tetragonal In$_2$ScYN$_4$ in P4/mmm ((001) biaxial strain, ε = +3.6%) was studied in DFT-PBEsol, where its energy relative to the unstrained cell equals 29.72 meV/atom and its mean in-plane stress, positive in tension equals 9.535 GPa. monoclinic BiSb$_3$O$_8$ in C2 ((001) biaxial strain, ε = +2%) was studied in DFT-PBEsol, where its energy relative to the unstrained cell equals 7.039 meV/atom and its mean in-plane stress, positive in tension equals 4.258 GPa. monoclinic Be$_2$MgSeS$_2$ in Cc (-2.4% strain applied along the [001] axis) was studied in DFT-r2SCAN, where its energy relative to the unstrained cell equals 3.368 meV/atom and its uniaxial stress, positive in tension equals -2.493 GPa. Within MACE-MPA-0 (machine-learned potential), trigonal SnGe$_6$C in P3m1 (+0.75% strain applied along the [0001] axis) is found to have an energy relative to the unstrained cell of 0.341 meV/atom and a uniaxial stress, positive in tension of 0.672 GPa. Ba2AlTaO6 in Fm-3m (+1.5% uniaxial strain along [001], other dimensions held) was studied in PET-OMAD-S+D3(BJ) (machine-learned potential), where its energy relative to the unstrained cell equals 2.290 meV/atom and its uniaxial stress, positive in tension equals 3.844 GPa. tetragonal ordered Hg$_{0.5}$Cd$_{0.5}$C$_2$N$_2$S$_2$ in I$\bar{4}$ (uniaxial [100] strain of +3%, laterally clamped) was studied in DFT-r2SCAN, where its energy relative to the unstrained cell equals 1.348 meV/atom and its uniaxial stress, positive in tension equals 0.687 GPa. β-silicon nitride (sheared by +1.12% between the [0001] and [1$\bar{1}$00] axes) was studied in DFT-r2SCAN, where its energy relative to the unstrained cell equals 0.445 meV/atom and its shear stress equals 1.225 GPa. tetragonal AlAg$_2$BS$_4$ in I$\bar{4}$ ((001) biaxial strain, ε = +1.5%) was studied in DFT-r2SCAN, where its energy relative to the unstrained cell equals 2.032 meV/atom and its mean in-plane stress, positive in tension equals 1.133 GPa.